DFT results

Formula; Case; Functional; Remark; Contribution of the assigned motion to the band [%]
α-cristobalite SiO2(101) with 4.9 NH2 per nm²; band of the bend of NH bonded to Hf and Si (one mode per cell) at the reacting site after the step N-H* + Hf(NEtMe)4 → N-Hf(NEtMe)3* + HNEtMe, 1.6 nm² cell; r2SCAN+rVV10; "one of several forms of this termination; the product may have lower forms"; 63
clean Si(001)-2×1; "band of the wag of SiH2 bonded to C and Si (mixed with the C-Si stretch of SiH2 bonded to C and Si; one mode per cell) at the reacting site after the step Si2H6(g) → Si2H5* + H* (at the two atoms of one dimer (bare Si and bare C)), 2.4 nm² cell"; r2SCAN+rVV10; the product may have lower forms; 32